Simulation summary

* freestanding (110)-oriented ZrO2 thin film 12 cation layers thick, cut from the ferroelectric orthorhombic Pca2_1 phase, polar axis c, bare: r²SCAN+rVV10 (remark: not checked against measurements) mean bond distance from surface O to its 2 nearest-neighbor cations 2.01 Å, average Bader charge on surface O atoms bonded to 2 cations -1.26 e, mean bond distance from surface O to its 3 nearest-neighbor cations 2.12 Å, average Bader charge on surface O atoms bonded to 3 cations -1.32 e
* a-SiC:H with 42 at.% H (modeled as Si40C44H60), one HCl molecule, at one cell's lowest site, centred 2.44 Å from the nearest atom of the undisturbed glass, closest contact H to H 1.39 Å: r²SCAN+rVV10 (remark: not checked against measurements; the glass is a bond-switching model; for the intact gas, which may also react with the glass) incorporation energy relative to the isolated gas species (negative if bound) -0.31 eV, ZPE correction to the solution energy 0.04 eV
* amorphous InGaZnO4, O atom (bonded to 2 In and 1 Ga; 3.85 Å from the defect) at interstitial H (charge -1; as a hydroxyl; nearest metals Ga at 2.5 Å, Ga at 2.7 Å, In at 2.8 Å, Ga at 3.2 Å and Zn at 3.2 Å): LAK on r²SCAN geometries (remark: such values missed their lab check; a learned potential made the glass; it may ionize in a larger cell; metals trap two of the electrons, and in HSE06 such forms are almost never as stable as charge +1; includes a lasting rearrangement of the glass) NQCC C_Q for ¹⁷O 4.07 MHz
* Mo adatom on Si-terminated A15 Mo3Si(110), ideal cut, lowest-energy termination: DFT (PBEsol) (remark: not checked against measurements) effective formation energy (stoichiometric bulk reference, 300 °C) 1.28 eV
* hydroxylated α-cristobalite SiO2(101) (single silanols, 4.9 OH/nm²), N atom (in C8H23HfN4; bonded to N, 2 C and Hf) of the adsorbed product of the step O-Hf(NEtMe)3* + Me2NNH2 → O-Hf(NEtMe)2(NHNMe2)* + HNEtMe (earlier: Hf(NEtMe)4 binds at O-H and loses NEtMe as HNEtMe), coverage 0.61 per nm²: PBEsol ΔSCF on r²SCAN+rVV10 geometries (remark: not checked against measurements; the product may have lower forms) core-level N 1s binding-energy shift (relative to N bonded to N and 2 C in gaseous Me2NNH2) 0.22 eV
* antipolar orthorhombic (Pbca) Hf0.5Zr0.5O2 with Cd on 6.25% of the cation sites and compensating vacancies on 3.12% of the O sites, stress-free, one quasi-random Hf15Zr15Cd2O62 cell: r²SCAN+rVV10 V per cation 33.52 Å³
* F on O's site in amorphous In-Ga oxide (In:Ga = 1:5), at an O site originally bonded to Ga at 1.87 Å, Ga at 1.91 Å, Ga at 1.92 Å, Fermi level at the conduction band minimum, against ½F2 and ½O2: r2SCAN meta-GGA (remark: a learned potential made the glass; not checked against measurements; one site in one model; includes a lasting rearrangement of the glass) E_f (q = +1) -0.74 eV
* SiCl2I* ⟶ SiClI* + Cl* dissociation on the mixed Ru/Si-terminated (110) facet of RuSi (CsCl type): r²SCAN+rVV10//rev-vdW-DF2 (remark: not checked against measurements) reaction energy with each species adsorbed separately 0.72 eV
* Hf0.5Zr0.5O2 in the tetragonal P42/nmc structure with Zn replacing 9.38% of the cations, charge-balanced by vacancies on 4.69% of the O sites, stress-free, one quasi-random Zr15Hf14Zn3O61 cell: HSE06 on r²SCAN+rVV10 geometries (remark: not checked against measurements; the tetragonal cell is distorted, and is tetragonal only on average) E_HOMO − E_HOMO(polar Pca2_1 phase), anion-aligned -0.07 eV, conduction band minimum relative to that of the polar Pca21 phase (aligned at the anions) 0.31 eV
* gas-phase ion-pair formation e⁻ + V(NEtMe) → V⁻ + NEtMe⁺ (rearranged) + e⁻: ωB97M-V//ωB97X-D3(BJ) (remark: not checked against measurements) 0 K thermochemical limit for the reaction 7.49 eV
* gallium-doped wurtzite Al0.67Sc0.33N (16.7% of cation sites), (0001) film at 0% biaxial strain, one quasi-random Al24Sc16Ga8N48 cell, uniform polarization reversal through the layered hexagonal structure: r²SCAN+rVV10 (remark: this method missed its lab check; real films switch at far lower fields) intrinsic coercive field for forward switching, from the steepest slope of the energy path 23.6 MV/cm, homogeneous-switching coercive field from the path's steepest slope, backward 23.6 MV/cm
* gaseous Zn(iPr), name: isopropylzinc: ωB97M-V//ωB97X-D3(BJ) cation relaxation energy (E_relaxed − E_neutral geometry) -0.13 eV, energy change of the anion on relaxation from the neutral geometry -0.03 eV
* CoSi (P213), randomly placed Co vacancies, 3.1 per 100 lattice sites, or 6% of the Co sites: LDA on PBEsol geometries g(EF), electronic density of states per atom at the Fermi level 0.19 states/(eV atom)
* NH2/OH/NH-terminated a-Si2N2O (1.7, 3.4 and 3.4 groups/nm², respectively), etch step (*NH)2(*O)SiF + HF(g) + NH3(g) → (*NH)(*O)SiF2 + *NH2 + NH3(g) (HF breaking the Si-N back bond, with NH3 as the proton's relay), at the Si that starts bonded to F at 1.59, O at 1.64, N at 1.69 and N at 1.71 Å, whose 1.71 Å bond breaks, 1.18 nm² cell: rev-vdW-DF2//r²SCAN+rVV10 (remark: not checked against measurements; its edge-sharing tetrahedra may be unusually reactive; one patch of a glass that a learned potential made; one site of one small amorphous model; the surface is metastable, as it has a lower form) reaction energy ΔEr (free reactants → free products) -1.15 eV, reaction energy ΔEr (free reactants to adsorbed products, desorption excluded) -1.53 eV, E_des of the gaseous product 0.38 eV
* bare Rh(111), O atom (bonded to C; one of 2 alike) of intact adsorbed CoCp(CO)2, coverage 1.01 per nm²: RPBE ΔSCF on r²SCAN+rVV10 geometries (remark: its lab check passed, but had no case like this; at best metastable, as a reacted form is lower) Fermi-referenced O 1s XPS binding energy calibrated to a single measured peak 531.10 eV
* amorphous In-Ga-Zn oxide (In:Ga:Zn = 1:1:2), Zn atom (bonded to 5 O; 3.16 Å from the defect) at interstitial H (charge -1; as H on metal; nearest metals In at 1.8 Å, In at 1.9 Å, Zn at 2.2 Å, Zn at 2.9 Å and Zn at 3.2 Å): LAK on r²SCAN geometries (remark: such values missed their lab check; a learned potential made the glass; usually not the lowest form at this charge; includes a lasting rearrangement of the glass) ⁶⁷Zn quadrupole coupling constant (C_Q) -6.6 MHz